Compound & Space group & Case & Theory & Remark & Result \\
\hline
amorphous In-Ga-Zn-O (In:Ga:Zn = 1:4:1) & - & O atom (neighbours Ga at 1.83 Å (which has 4 O), Ga at 1.99 Å (5 O), Zn at 2.09 Å (4 O); 3.23 Å from the defect) at an O vacancy (charge 0; the missing O was bonded to 2 Ga and 1 Zn; nearest metals Zn at 1.3 Å, Ga at 1.5 Å, Ga at 2.9 Å, Ga at 3.2 Å and Ga at 3.3 Å) & LAK on r²SCAN geometries & such values missed their lab check; a learned potential made the glass & quadrupole coupling C_Q of ¹⁷O 3.59 MHz; field-gradient asymmetry η 0.76 \\
Dy2O3 & Ia-3 & interstitial Mo & r²SCAN with HSE06 band edges & a lower state may be missing; less sure for a partly filled d or f shell; an unsure finite-size correction; a charge may not be stable; the host's gap may be too narrow & transition level above valence band (+3/+2) 2.92 eV; transition level below conduction band (+3/+2) 2.54 eV \\
amorphous In-Ga-Zn oxide (In:Ga:Zn = 10:1:1) & - & In atom (bonded to 5 O; 3.54 Å from the defect) at an O vacancy (charge +2; the missing O was bonded to 2 In and 1 Zn; nearest metals Zn at 1.9 Å, In at 2.2 Å, In at 2.3 Å, In at 3.2 Å and In at 3.5 Å) & DFT (r2SCAN) & not checked against measurements; a learned potential made the glass; without the cell's charged background, about 0.2 eV higher per unit of positive charge; with the core hole its sign may differ & initial-state In 1s binding-energy shift (relative to its element's mean in the defect-free film) 0.17 eV; initial-state In 1s binding-energy shift (relative to the same atom without the defect) 0.03 eV \\
aqueous conversion of [Cd(C6H4O2)2(H2O)2]²⁻ (distorted trigonal bipyramidal, singlet, ligand bound by 3 phenolic O) to [Cd(C6H4O2)2]²⁻ (tetrahedral, singlet, ligand bound by 4 phenolic O) & - & balanced by liquid water; ligand, in any protonation state: catecholate & LC-ωPBE-D3(BJ)/SMD//B3LYP-D4 with no outer waters & not checked against measurements & standard Gibbs energy change at 25 °C -35.3 kJ/mol \\
surface reaction Co(CH$_{2}$CHCH$_{2}$)(CO)$_{3}$(a) → Co(CO)$_{3}$(a) + CH$_{2}$CHCH$_{2}$(a) on Si-terminated CoSi$_{2}$(111) with I preadsorbed at 6.1 atoms nm⁻² & - & 1.49 nm² cell & rev-vdW-DF2 & the barrier may be far too high, as the path may not begin at the reactant's lowest pose; the layer rearranges into a higher form than its reference, and a lower one may exist; the search may have missed a lower arrangement of the layer; a lower path may have been missed & Co-C distance in the transition state (breaking bond) 2.58 Å; magnitude of the transition state's imaginary frequency (rigid slab) 48 cm-1; net Bader charge on the adsorbate in the transition state -1.30 e; zero-point correction to the forward barrier -0.10 eV \\
unmodified HfO$_{2}$(001) in the monoclinic phase & - & ordered monolayer of the thiol C11H25NS (R-SH → RS* + H*, R = 11-aminoundecyl, H* on a surface anion), 2.53 molecules per nm², 2 per cell & optB88-vdW on rev-vdW-DF2 geometries & not checked against measurements; the surface may rebuild to a lower form & reaction energy per molecule (from the uncoated surface and the gas, negative if favourable) -2.75 eV \\
Ru/o-ZrO$_{2}$/Ru stack in short circuit ((111)-oriented Pca2_1 film, (0001)-oriented metal) & - & 6 cation planes thick, hcp Ru strained to fit the film, abrupt single-domain model, polarization counted from cubic fluorite, with 1/2 O added and 1/2 H added for each outermost cation at its top interface & TASK on r²SCAN+rVV10 geometries & not checked against measurements & difference between the polarities in the two interfaces' mean electron barrier (polarized up minus down) 0.07 eV \\
zinc-blende BAs & - & Ni$_{B}$, net spin 3 μB at charge 0 and 2 μB at charge -1 & hybrid DFT (HSE06) & from an extrapolated curve; such barriers missed their lab check, and real ones can be far lower & classical capture barrier from the configuration-coordinate curves (electron capture at charge 0) 1.95 eV \\
α-cristobalite SiO$_{2}$(101) slab with single (Q3) silanols at a coverage of 4.9 nm⁻² & - & C atom (in C10H28GeO2SbSi2; bonded to 2 H, O and C; one of 2 alike) of the adsorbed product of the step O-Ge(OEt)3* + Sb(SiMe3)3 → O-Ge(OEt)2(Sb(SiMe3)2)* + SiMe3(OEt) (earlier: Ge(OEt)4 binds at O-H and loses OEt as EtOH), coverage 0.61 per nm² & HSE06 ΔSCF on r²SCAN+rVV10 geometries & its lab check passed, but had no case like this; the product may have lower forms; less sure, as electrons probably drifted into a level that the hole pulls down & core-level C 1s binding energy (from the vacuum level of the adsorbate-free surface, calibrated to one measured line) 292.05 eV \\
Ni at the Ir/SiO$_{2}$ coincidence phase boundary, (111) plane of Ir against the O-terminated (0001) plane of α-quartz SiO$_{2}$ & - & most stable site, one solute atom per 0.83 nm², matched at 13:4 surface cells, rotated by 13.9°, SiO2 strained by -0.4% and -0.4% & DFT (r2SCAN) & an idealized interface, with no sites tried inside the SiO2; the partner has distorted & shortest Ni-O distance from the solute 1.86 Å; shortest Ni-Ir distance from the solute 2.42 Å; Bader charge of the Ni solute 0.89 e; Hirshfeld magnetic moment of the Ni solute 0.00 μB; Voronoi volume of the Ni solute 10.7 Å³ \\
fluorinated α-phase Al$_{2}$O$_{3}$(0001) with 15.3 F per square nanometre & - & ligand transfer F* + TiCl4 → Cl* + TiFCl3, which hands Cl to a top Al atom (originally bonded to 3 O and 3 F; already with 1 Cl in place of as many F), 1.37 nm² cell & rev-vdW-DF2//r²SCAN+rVV10 & not checked against measurements; a surface atom is also pulled from its site & reaction energy (from the separated reactants to the adsorbed products, before desorption) 1.42 eV \\
amorphous ZrO$_{2}$/amorphous Al$_{2}$O$_{3}$ heterostructure & - & O atom (bonded to 3 Zr at 1.99 to 2.24 Å; 2.4 Å from the defect's centre; 0.7 Å into the amorphous ZrO2 from the interface) at an O vacancy (charge -1; spin moment 1 μB; 1.9 Å into the amorphous ZrO2 from the interface) in a stack & HSE06 ΔSCF & atoms' shifts narrowly missed their lab check; one small model of the interface; the mean of any spin-split line & core-level O 1s binding-energy shift (relative to the same atom without the defect) -0.10 eV \\
amorphous In-Ga-Zn-O (In:Ga:Zn = 3:1:2) & - & In atom (bonded to 6 O; 3.63 Å from the defect) at an O vacancy with one H 3.6 Å away (charge -1; as H on metal; the missing O was bonded to 3 In and 1 Ga; the metals nearest to the vacant site are Zn at 1.5 Å, Ga at 1.6 Å, In at 2.5 Å, Zn at 2.8 Å and Zn at 3.5 Å) & LAK on r²SCAN geometries & such values missed their lab check, which had only other elements; a learned potential made the glass; it may ionize in a larger cell; metals trap two of the electrons, and in HSE06 such forms are almost never as stable as charge +1 & quadrupole coupling C_Q of ¹¹⁵In -174 MHz \\
4H-SiC & P6$_{3}$mc & (Ga$_{Si}$ + C$_{i}$) complex, in its lowest form at each charge & hybrid DFT (HSE06) & not checked against measurements & change in formation energy at a hydrostatic volume change of -1.5% (charge +1, Fermi level at the valence band top) 327 meV; change in formation energy at a hydrostatic volume change of +1.5% (charge +1, Fermi level at the valence band top) -320 meV; change in formation energy at -2% biaxial strain in the (001) plane (charge +1, Fermi level at the valence band top) 640 meV; change in formation energy at +2% biaxial strain in the (001) plane (charge +1, Fermi level at the valence band top) -515 meV; change in formation energy at -1% strain under uniaxial stress along [100] in the most favourable orientation (charge +1, Fermi level at the valence band top) 174 meV; change in formation energy at +1% strain under uniaxial stress along [100] in the most favourable orientation (charge +1, Fermi level at the valence band top) -87 meV \\
amorphous In-Ga-Zn-O (In:Ga:Zn = 3:2:1) & - & O atom (bonded to 1 In, 1 Ga and 1 Zn at 1.83 to 2.04 Å), defect-free, quenched sample 5 & LAK on r²SCAN geometries & such values missed their lab check; a learned potential made the glass & quadrupole coupling C_Q of ¹⁷O 5.04 MHz \\
sinoite (Si$_{2}$N$_{2}$O) & - & (P$_{Si}$ + P$_{Si}$) complex, in its lowest form at each charge & DFT (r2SCAN) & the pair may not be bound; not checked against measurements & transition level above valence band (+2/0) 2.60 eV; pressure coefficient of the transition level's height above the valence band (+2/0) 49 meV/GPa; pressure coefficient of the transition level's depth below the conduction band (+2/0) 18 meV/GPa \\
V_O–N complex (2 N in place of 2 O next to the vacancy) near the a-SiO$_{2}$/a-InGaZnO$_{4}$ interface in model 2 & - & 1.3 Å into the amorphous InGaZnO4 from interface 2 & HISS & one site in one model; shallow levels aren't counted; the defect moves or rebonds away from this site; includes a wider rearrangement of the stack; a more oxidized form may be more stable & stable charge with the Fermi level at the VBM of amorphous InGaZnO4 6 e \\
a-InGaZnO$_{4}$ & - & O atom (bonded to 2 In, 1 Ga and 1 Zn; to 1 In and 2 Ga without the defect; 2.39 Å from the defect) at an O vacancy with one H 2.3 Å away (charge -1; as H on metal; the missing O was bonded to 1 In and 2 Ga; the metals nearest to the vacant site are Ga at 1.5 Å, Zn at 1.6 Å, Zn at 2.3 Å, Ga at 2.5 Å and Ga at 3.0 Å) & DFT (r2SCAN) & not checked against measurements; a learned potential made the glass; metals trap two of the electrons, and in HSE06 such forms are almost never as stable as charge +1; without the cell's charged background, about 0.2 eV higher per unit of positive charge; with the core hole its sign may differ & initial-state O 1s binding-energy shift (relative to its element's mean in the defect-free film) -0.17 eV; initial-state O 1s binding-energy shift (relative to the same atom without the defect) -0.09 eV \\
reaction cyclo[C(CH3)(CHC(CH3)(O))OSi]* → SiOC(CH3)(CHC(CH3)(O))* on Rh(100) & - & - & harmonic transition-state theory on rev-vdW-DF2 & this method missed its lab check on barriers; further bonds break past the saddle & log10 of the forward rate constant in s⁻¹ (200 °C) -0.8; log10 of the forward rate constant in s⁻¹ (300 °C) 1.6; log10 of the forward rate constant in s⁻¹ (400 °C) 3.4; log10 of the backward rate constant in s⁻¹ (300 °C) 6.0 \\
gas-phase ion-pair formation e⁻ + HfCl2(OiPr) → HfCl(OiPr)⁺ + Cl⁻ + e⁻ & - & - & CCSD(T)//ωB97X-D3(BJ) & not checked against measurements & thermochemical threshold energy at 0 K 8.33 eV \\
amorphous In-Ga oxide (In:Ga = 2:1) & - & O atom (bonded to 2 In and 1 Ga; to 3 In and 1 Ga without the defect; 2.72 Å from the defect) at an O vacancy (charge +2; the missing O was bonded to 4 In; nearest metals In at 2.2 Å, In at 2.4 Å, In at 2.6 Å, In at 2.7 Å and In at 3.5 Å) & HSE06 on r²SCAN geometries & such values missed their lab check; a learned potential made the glass & quadrupole coupling C_Q of ¹⁷O -3.78 MHz \\
wurtzite AlN & P6$_{3}$mc & (Ge$_{Al}$ + N$_{i}$) complex, charge -1, spin 1/2, about Cs symmetry, nucleus: Al with 4 N at 1.89 to 1.91 Å, 2.72 Å from the atom with the most spin, mean of 2 alike & hybrid DFT (HSE06) & this charge is never the stable one; the isotropic part lacks core polarization & principal ²⁷Al hyperfine value (smallest in size) -5.98 MHz; principal ²⁷Al hyperfine value (middle in size) -14.0 MHz; principal ²⁷Al hyperfine value (largest in size) -14.1 MHz \\
hexagonal La$_{2}$O$_{3}$ & P$\bar{3}$m1 & (F$_{O}$ + V$_{La}$) complex, charge -3, spin 1/2, on the O site with 4 La at a mean 2.39 Å, about Cs symmetry, nucleus: La with 7 O at 2.35 to 2.80 Å, 3.76 Å from the atom with the most spin, mean of 2 alike & hybrid DFT (HSE06) & hardly checked against measurements for such a metal; the orbital term is left out, and may be large; the isotropic part lacks core polarization & principal ¹³⁹La hyperfine value (smallest in size) -4.03 MHz; principal ¹³⁹La hyperfine value (middle in size) -13.4 MHz; principal ¹³⁹La hyperfine value (largest in size) -15.1 MHz \\
V_O–F complex near the interface of Al$_{2}$O$_{3}$ with Ga-terminated GaAs(001) & - & 0.1 Å into the amorphous Al2O3 from interface 1, the upper cation-terminated (001) face of GaAs against Al2O3 & DFT (r2SCAN) & one site in one model; includes a wider rearrangement of the stack; not checked against measurements & binding energy (positive if bound) relative to a free F atom (charge +1 before and after) 5.58 eV; binding energy (positive if bound) relative to a free F atom (charge 0 before and after) 4.88 eV \\